Calculated properties

Crystal, Space group, Functional, Mean atomic volume [Å³/atom]
YNiO4B, "P21/c, No. 14", r2SCAN+U, 11.1
Zn3MgO4, "I4/mmm, No. 139", r²SCAN, 9.6
Mn2Te2Se, "C2/m, No. 12", r2SCAN+rVV10, 23.9
Be3NiO, "P-4m2, No. 115", r²SCAN, 8.2